Simulation summary

PbMg₃(CO₃)₄ (space group R32)
functional: HSE06
calculated least direct gap: 6.07 eV
calculated band gap with spin-orbit coupling: 5.20 eV
calculated least direct gap with spin-orbit coupling: 5.20 eV

CaMnB2O5 (space group P21/c)
functional: r2SCAN+U
distance to the next valence band of its spin: 0.00 eV

PuP₄O₁₂ (space group C2/m)
functional: r2SCAN+U
formation energy: -2.63 eV/atom

NaTbSi₂O₆ (space group P2₁/c)
functional: r2SCAN shifted to the HSE06 gap
remark: 4f levels left out
onset of direct absorption at 1 per μm: 6.94 eV
calculated onset above band gap: 0.43 eV
onset of direct absorption at 10 per μm: 8.13 eV
direct absorption at 589 nm: 0.00 per μm
efficiency of an ideal solar cell 0.5 μm thick by direct absorption: 0.0 %

Mg₂BiH (space group Pnma)
functional: r2SCAN
energy above hull: 30 meV/atom
cohesive energy: 2.28 eV/atom
density: 5.34 g/cm³
formation energy with spin-orbit coupling: -0.252 eV/atom

RbH₂PO₄·H₂O (space group P2₁/c)
functional: r2SCAN
formation energy: -1.71 eV/atom

Pd4CuSb2 (space group P4/mmm)
functional: r2SCAN
electrons per atom (filled shells, Pd 4d): 9.4
band centre from the Fermi level (filled shells, Pd 4d): -3.33 eV
electrons per atom (filled shells, Cu 3d): 9.8
band centre from the Fermi level (filled shells, Cu 3d): -2.70 eV
electrons per atom (filled shells, Sb 5s): 1.6
band centre from the Fermi level (filled shells, Sb 5s): -10.45 eV

Sm₃Si₆N₁₁ (space group P4bm)
functional: r2SCAN
mean Bader basin volume (Sm): 16.2 Å³
mean Bader basin volume (Si): 3.1 Å³
mean Bader basin volume (N): 16.0 Å³